Relaxed structures from a DFT study of SiF4 adsorbed on fluorinated anatase TiO2(101), with 5.2 terminal F and 5.2 bridging F per nm²

They can include metastable forms and reference structures, such as a clean host or a free molecule. Learned potentials proposed many of the starting structures, and made any amorphous part.

A slab (F28O84SiTi48), relaxed in r2SCAN+rVV10 with the first 42 atoms held:
161
Lattice="11.3252 0 0 0 10.2475 0 0 0 32" pbc="T T F"
F 3.767 3.546 5.002
F 7.538 3.544 5.002
F 11.314 3.545 5
F 1.879 8.669 5.002
F 5.65 8.667 5.001
F 9.429 8.669 5.001
F 3.764 1.224 6.089
F 7.542 1.224 6.09
F 11.317 1.224 6.089
F 1.877 6.347 6.089
F 5.652 6.347 6.089
F 9.429 6.348 6.089
Ti 3.766 3.128 6.697
Ti 7.542 3.128 6.697
Ti 11.317 3.127 6.695
Ti 1.878 8.25 6.697
Ti 5.652 8.25 6.696
Ti 9.428 8.251 6.696
O 1.878 3.411 6.979
O 5.653 3.412 6.982
O 9.428 3.411 6.98
O 3.765 8.535 6.982
O 7.541 8.535 6.98
O 11.316 8.536 6.98
O 3.765 4.921 7.495
O 7.541 4.921 7.494
O 11.316 4.92 7.494
O 1.878 10.044 7.495
O 5.653 10.044 7.493
O 9.428 10.045 7.494
Ti 3.766 0.142 7.724
Ti 7.541 0.141 7.724
Ti 11.317 0.142 7.724
Ti 1.879 5.265 7.725
Ti 5.654 5.265 7.725
Ti 9.43 5.266 7.725
O 3.767 1.957 8.402
O 7.542 1.957 8.403
O 11.316 1.958 8.403
O 1.879 7.081 8.402
O 5.655 7.081 8.403
O 9.43 7.081 8.403
O 1.878 4.925 9.567
O 5.653 4.925 9.568
O 9.429 4.925 9.568
O 3.766 10.049 9.568
O 7.54 10.048 9.568
O 11.316 10.049 9.568
Ti 3.766 1.676 10.265
Ti 7.542 1.675 10.264
Ti 11.316 1.676 10.264
Ti 1.878 6.801 10.265
Ti 5.654 6.801 10.265
Ti 9.428 6.8 10.265
O 1.879 2.019 10.468
O 5.654 2.018 10.468
O 9.429 2.019 10.469
O 3.766 7.144 10.468
O 7.541 7.144 10.468
O 11.316 7.144 10.468
O 3.766 3.509 11.023
O 7.541 3.508 11.024
O 11.316 3.509 11.024
O 1.879 8.633 11.026
O 5.654 8.632 11.028
O 9.429 8.633 11.027
Ti 1.879 3.855 11.22
Ti 5.654 3.854 11.22
Ti 9.429 3.855 11.222
Ti 3.766 8.979 11.222
Ti 7.542 8.979 11.223
Ti 11.316 8.979 11.223
O 3.766 0.589 11.907
O 7.542 0.588 11.908
O 11.316 0.589 11.908
O 1.879 5.713 11.906
O 5.654 5.713 11.906
O 9.428 5.713 11.906
O 1.879 3.555 13.093
O 5.652 3.555 13.093
O 9.428 3.557 13.094
O 3.765 8.679 13.096
O 7.541 8.678 13.098
O 11.316 8.679 13.096
Ti 3.765 0.286 13.775
Ti 7.541 0.284 13.776
Ti 11.315 0.286 13.776
Ti 1.878 5.412 13.774
Ti 5.653 5.411 13.773
Ti 9.428 5.411 13.774
O 1.878 0.634 13.978
O 5.654 0.633 13.976
O 9.428 0.632 13.979
O 3.766 5.76 13.975
O 7.541 5.76 13.977
O 11.316 5.76 13.975
O 3.767 2.122 14.538
O 7.54 2.123 14.53
O 11.315 2.122 14.538
O 1.878 7.246 14.541
O 5.654 7.245 14.541
O 9.428 7.246 14.54
Ti 1.878 2.461 14.745
Ti 5.655 2.458 14.745
Ti 9.427 2.458 14.748
Ti 3.767 7.584 14.75
Ti 7.541 7.583 14.753
Ti 11.316 7.583 14.751
O 1.877 4.348 15.425
O 5.654 4.345 15.425
O 9.428 4.348 15.429
O 3.77 9.472 15.432
O 7.538 9.47 15.437
O 11.316 9.47 15.431
O 1.877 2.195 16.607
O 5.663 2.188 16.607
O 9.416 2.189 16.606
O 3.765 7.316 16.61
O 7.541 7.312 16.614
O 11.312 7.314 16.612
Ti 1.877 4.038 17.257
Ti 5.65 4.038 17.256
Ti 9.43 4.031 17.259
Ti 3.764 9.16 17.264
Ti 7.542 9.152 17.267
Ti 11.313 9.159 17.263
O 3.762 4.375 17.498
O 7.542 4.355 17.521
O 11.317 4.378 17.498
O 1.878 9.489 17.513
O 5.655 9.49 17.525
O 9.426 9.489 17.517
O 3.765 0.758 18.023
O 7.542 0.756 18.046
O 11.315 0.756 18.024
O 1.877 5.882 18.037
O 5.655 5.879 18.023
O 9.423 5.875 18.044
Ti 1.877 1.038 18.322
Ti 5.654 1.04 18.321
Ti 9.428 1.035 18.34
Ti 7.54 6.149 18.335
Ti 3.765 6.16 18.326
Ti 11.316 6.16 18.329
F 1.874 2.943 18.903
F 5.604 2.948 18.892
F 9.494 2.935 18.9
F 7.544 8.049 18.916
F 3.765 8.064 18.909
F 11.315 8.063 18.91
F 1.878 0.618 20.016
F 9.447 0.589 20.025
F 5.639 0.656 20.03
F 3.777 5.736 20.017
F 7.51 5.702 20.029
F 11.314 5.731 20.021
F 7.594 2.735 20.816
F 5.355 3.644 21.635
Si 6.757 3.125 22.079
F 7.506 4.243 22.864
F 6.59 1.871 22.988

A slab (F28O84SiTi48), relaxed in r2SCAN+rVV10 with the first 42 atoms held:
161
Lattice="11.3252 0 0 0 10.2475 0 0 0 32" pbc="T T F"
F 3.767 3.546 5.002
F 7.538 3.544 5.002
F 11.314 3.545 5
F 1.879 8.669 5.002
F 5.65 8.667 5.001
F 9.429 8.669 5.001
F 3.764 1.224 6.089
F 7.542 1.224 6.09
F 11.317 1.224 6.089
F 1.877 6.347 6.089
F 5.652 6.347 6.089
F 9.429 6.348 6.089
Ti 3.766 3.128 6.697
Ti 7.542 3.128 6.697
Ti 11.317 3.127 6.695
Ti 1.878 8.25 6.697
Ti 5.652 8.25 6.696
Ti 9.428 8.251 6.696
O 1.878 3.411 6.979
O 5.653 3.412 6.982
O 9.428 3.411 6.98
O 3.765 8.535 6.982
O 7.541 8.535 6.98
O 11.316 8.536 6.98
O 3.765 4.921 7.495
O 7.541 4.921 7.494
O 11.316 4.92 7.494
O 1.878 10.044 7.495
O 5.653 10.044 7.493
O 9.428 10.045 7.494
Ti 3.766 0.142 7.724
Ti 7.541 0.141 7.724
Ti 11.317 0.142 7.724
Ti 1.879 5.265 7.725
Ti 5.654 5.265 7.725
Ti 9.43 5.266 7.725
O 3.767 1.957 8.402
O 7.542 1.957 8.403
O 11.316 1.958 8.403
O 1.879 7.081 8.402
O 5.655 7.081 8.403
O 9.43 7.081 8.403
O 1.878 4.925 9.567
O 5.653 4.925 9.568
O 9.429 4.925 9.567
O 3.766 10.048 9.568
O 7.54 10.048 9.568
O 11.316 10.049 9.567
Ti 3.766 1.675 10.265
Ti 7.541 1.676 10.264
Ti 11.316 1.676 10.264
Ti 1.879 6.8 10.265
Ti 5.654 6.8 10.265
Ti 9.429 6.8 10.265
O 1.879 2.019 10.468
O 5.653 2.019 10.469
O 9.429 2.018 10.469
O 3.766 7.144 10.467
O 7.541 7.143 10.468
O 11.317 7.144 10.468
O 3.766 3.508 11.024
O 7.541 3.509 11.023
O 11.316 3.509 11.024
O 1.879 8.633 11.026
O 5.654 8.632 11.027
O 9.429 8.633 11.025
Ti 1.879 3.854 11.222
Ti 5.654 3.854 11.221
Ti 9.429 3.854 11.22
Ti 3.766 8.979 11.223
Ti 7.541 8.979 11.222
Ti 11.317 8.979 11.222
O 3.766 0.588 11.908
O 7.54 0.589 11.907
O 11.317 0.589 11.907
O 1.88 5.713 11.906
O 5.653 5.713 11.907
O 9.429 5.713 11.906
O 1.878 3.556 13.094
O 5.655 3.556 13.094
O 9.428 3.555 13.092
O 3.766 8.678 13.098
O 7.542 8.679 13.095
O 11.317 8.679 13.095
Ti 3.766 0.284 13.776
Ti 7.541 0.286 13.775
Ti 11.316 0.286 13.775
Ti 1.879 5.41 13.774
Ti 5.654 5.411 13.774
Ti 9.429 5.412 13.774
O 1.879 0.632 13.979
O 5.653 0.632 13.978
O 9.428 0.634 13.977
O 3.767 5.759 13.977
O 7.541 5.76 13.975
O 11.317 5.759 13.975
O 3.767 2.122 14.53
O 7.54 2.122 14.539
O 11.317 2.122 14.538
O 1.88 7.245 14.54
O 5.653 7.245 14.54
O 9.429 7.245 14.54
Ti 1.88 2.458 14.748
Ti 5.652 2.458 14.747
Ti 9.428 2.46 14.745
Ti 7.541 7.584 14.75
Ti 11.317 7.583 14.749
Ti 3.767 7.582 14.753
O 1.881 4.347 15.429
O 5.652 4.346 15.429
O 9.428 4.347 15.424
O 3.767 9.469 15.436
O 7.538 9.471 15.43
O 11.316 9.471 15.43
O 1.893 2.188 16.606
O 5.641 2.188 16.608
O 9.428 2.194 16.607
O 3.767 7.311 16.616
O 7.54 7.316 16.61
O 11.32 7.315 16.609
Ti 1.876 4.03 17.259
Ti 5.657 4.037 17.26
Ti 9.429 4.038 17.257
Ti 3.763 9.152 17.267
Ti 7.541 9.161 17.262
Ti 11.317 9.159 17.261
O 3.765 4.354 17.529
O 7.544 4.375 17.501
O 11.315 4.376 17.496
O 1.879 9.489 17.516
O 5.651 9.49 17.521
O 9.428 9.489 17.513
O 3.764 0.754 18.049
O 7.541 0.756 18.023
O 11.315 0.755 18.023
O 1.882 5.876 18.036
O 5.651 5.876 18.037
O 9.43 5.883 18.028
Ti 1.877 1.035 18.338
Ti 5.652 1.037 18.324
Ti 9.429 1.038 18.321
Ti 3.764 6.151 18.334
Ti 7.544 6.162 18.326
Ti 11.316 6.16 18.325
F 1.805 2.934 18.898
F 5.708 2.943 18.896
F 9.431 2.944 18.902
F 3.764 8.051 18.916
F 7.538 8.067 18.907
F 11.316 8.062 18.908
F 1.856 0.594 20.025
F 5.67 0.644 20.029
F 9.428 0.62 20.016
F 3.77 5.712 20.033
F 7.56 5.748 20.019
F 11.318 5.729 20.016
F 3.704 2.777 20.812
F 5.787 4.051 21.553
Si 4.483 3.351 22.042
F 3.578 4.371 22.794
F 4.853 2.177 22.998

A slab (F28O84SiTi48), relaxed in r2SCAN+rVV10 with the first 42 atoms held:
161
Lattice="11.3252 0 0 0 10.2475 0 0 0 32" pbc="T T F"
F 3.767 3.546 5.002
F 7.538 3.544 5.002
F 11.314 3.545 5
F 1.879 8.669 5.002
F 5.65 8.667 5.001
F 9.429 8.669 5.001
F 3.764 1.224 6.089
F 7.542 1.224 6.09
F 11.317 1.224 6.089
F 1.877 6.347 6.089
F 5.652 6.347 6.089
F 9.429 6.348 6.089
Ti 3.766 3.128 6.697
Ti 7.542 3.128 6.697
Ti 11.317 3.127 6.695
Ti 1.878 8.25 6.697
Ti 5.652 8.25 6.696
Ti 9.428 8.251 6.696
O 1.878 3.411 6.979
O 5.653 3.412 6.982
O 9.428 3.411 6.98
O 3.765 8.535 6.982
O 7.541 8.535 6.98
O 11.316 8.536 6.98
O 3.765 4.921 7.495
O 7.541 4.921 7.494
O 11.316 4.92 7.494
O 1.878 10.044 7.495
O 5.653 10.044 7.493
O 9.428 10.045 7.494
Ti 3.766 0.142 7.724
Ti 7.541 0.141 7.724
Ti 11.317 0.142 7.724
Ti 1.879 5.265 7.725
Ti 5.654 5.265 7.725
Ti 9.43 5.266 7.725
O 3.767 1.957 8.402
O 7.542 1.957 8.403
O 11.316 1.958 8.403
O 1.879 7.081 8.402
O 5.655 7.081 8.403
O 9.43 7.081 8.403
O 1.878 4.925 9.568
O 5.653 4.925 9.568
O 9.429 4.925 9.567
O 3.766 10.049 9.568
O 7.54 10.048 9.568
O 11.316 10.049 9.567
Ti 3.766 1.676 10.265
Ti 7.541 1.676 10.264
Ti 11.316 1.676 10.264
Ti 1.879 6.8 10.265
Ti 5.654 6.8 10.265
Ti 9.429 6.8 10.265
O 1.879 2.019 10.468
O 5.654 2.019 10.468
O 9.429 2.019 10.469
O 3.766 7.143 10.467
O 7.541 7.143 10.468
O 11.317 7.143 10.468
O 3.766 3.509 11.025
O 7.541 3.509 11.024
O 11.316 3.509 11.024
O 1.879 8.633 11.025
O 5.654 8.632 11.026
O 9.429 8.633 11.025
Ti 1.879 3.855 11.222
Ti 5.654 3.855 11.221
Ti 9.429 3.854 11.221
Ti 3.766 8.979 11.222
Ti 7.541 8.979 11.222
Ti 11.317 8.979 11.222
O 3.766 0.588 11.907
O 7.541 0.589 11.907
O 11.317 0.589 11.907
O 1.88 5.713 11.907
O 5.653 5.713 11.907
O 9.429 5.712 11.906
O 1.878 3.556 13.095
O 5.655 3.555 13.095
O 9.428 3.555 13.093
O 3.766 8.678 13.096
O 7.541 8.679 13.095
O 11.316 8.679 13.095
Ti 3.766 0.285 13.775
Ti 7.541 0.287 13.775
Ti 11.317 0.287 13.774
Ti 1.879 5.41 13.775
Ti 5.653 5.411 13.775
Ti 9.429 5.411 13.774
O 1.879 0.633 13.978
O 5.654 0.633 13.977
O 9.429 0.635 13.976
O 3.766 5.759 13.978
O 7.541 5.758 13.976
O 11.317 5.758 13.976
O 3.766 2.122 14.531
O 7.54 2.121 14.541
O 11.317 2.122 14.54
O 1.879 7.246 14.539
O 5.653 7.245 14.54
O 9.429 7.245 14.538
Ti 1.88 2.458 14.75
Ti 5.652 2.459 14.746
Ti 9.429 2.46 14.746
Ti 7.541 7.583 14.748
Ti 11.317 7.583 14.749
Ti 3.766 7.583 14.752
O 1.882 4.346 15.431
O 5.65 4.345 15.43
O 9.43 4.348 15.426
O 3.766 9.471 15.434
O 7.542 9.47 15.43
O 11.316 9.47 15.43
O 1.891 2.188 16.608
O 5.64 2.187 16.609
O 9.429 2.194 16.608
O 3.765 7.314 16.613
O 7.541 7.315 16.609
O 11.317 7.314 16.609
Ti 1.877 4.031 17.262
Ti 5.654 4.037 17.263
Ti 9.429 4.037 17.258
Ti 3.764 9.154 17.265
Ti 7.543 9.158 17.261
Ti 11.317 9.159 17.261
O 3.765 4.352 17.533
O 7.544 4.376 17.498
O 11.315 4.375 17.5
O 1.88 9.491 17.513
O 5.653 9.493 17.512
O 9.429 9.488 17.514
O 3.765 0.755 18.049
O 7.543 0.756 18.022
O 11.315 0.756 18.023
O 1.882 5.877 18.034
O 5.651 5.877 18.027
O 9.429 5.882 18.036
Ti 1.878 1.035 18.336
Ti 5.656 1.039 18.314
Ti 9.431 1.038 18.323
Ti 3.765 6.153 18.337
Ti 7.542 6.16 18.325
Ti 11.317 6.16 18.326
F 1.814 2.934 18.903
F 5.718 2.941 18.9
F 9.43 2.943 18.904
F 3.768 8.059 18.912
F 7.537 8.063 18.907
F 11.319 8.063 18.908
F 1.85 0.59 20.025
F 5.671 0.622 20.019
F 9.429 0.617 20.016
F 3.774 5.734 20.031
F 7.532 5.731 20.017
F 11.32 5.732 20.018
F 3.75 2.595 20.816
Si 4.255 2.105 22.215
F 5.779 2.406 22.347
F 3.985 0.579 22.37
F 3.478 2.881 23.322
